DFT (LDA) gives Cu5Ni (space group P2/m, monoclinic) (remark: doubtful: it includes the strain energy of another functional's geometry) a formation energy of 0.02 eV per atom. DFT (r2SCAN) gives GaAl3N4 (space group C2/m) a lattice constant a of 9.580 Å, a lattice constant b of 2.888 Å, a lattice constant c of 5.004 Å, a density of 5.035 g/cm³, a mean distance to the nearest neighbour of 2.025 Å and a β of the conventional cell of 100.0 °.